Calculations on wurtzite CdSe (space group P63mc) (+3% [0001] uniaxial strain) with HSE06@PBE yield a theoretical energy gap of 1.3 eV. When unstrained CdSe (hexagonal, P63mc) is measured, the band gap is 1.7 eV.
Calculations on rhombohedral Li2TaNbO6 (space group R3) (uniaxially strained by +2% along [0001], zero transverse strain) with HSE06@PBE yield a theoretical energy gap of 5.4 eV.
Calculations on monoclinic Sc4In3AlN8 (space group Pm) with DFT-LDA yield a theoretical energy gap of 1.0 eV.
With PBE0@PBE, we obtain for GeSi3O8 (space group Immm) a theoretical energy gap of 6.7 eV.
Calculations on trigonal Sn2SiGe3 (space group P3m1) (biaxial ε∥ = -1.5%, (0001) plane) with vdW-DF yield a theoretical energy gap of 0.0 eV.
Calculations on Li3AuO3 (space group P42/mnm) (on the lattice of Li3CuO3) with HSE06 hybrid DFT yield a theoretical energy gap of 3.5 eV.
Calculations on wurtzite MgTe (biaxial ε∥ = -3.6%, (0001) plane) with HSEsol yield a theoretical energy gap of 3.1 eV. In experiments on unstrained MgTe (β, wurtzite, P63mc), the band gap is 3.49 eV (direct).
With DFT (PBEsol), we obtain for trigonal Sn4SeTe7 (space group P3m1) a theoretical energy gap of 0.0 eV.
Calculations on elpasolite Cs2AgBiBr6 with HSE06@PBE yield a theoretical energy gap of 2.1 eV. When it is measured, the band gap is 1.95 eV (double perovskite, single crystal, indirect).
Calculations on tetragonal SnHfO2S (space group P4/mmm) with HSE06@PBE yield a theoretical energy gap of 1.3 eV.
With r2SCAN meta-GGA, we obtain for tetragonal PbCr2SiO6 (space group P4mm) (at the lattice parameters of PbCr2GeO6) a theoretical energy gap of 0.0 eV.
Calculations on CsCl-type LiAg (+2% [110] uniaxial strain) with DFT (PBE) yield a theoretical energy gap of 0.0 eV.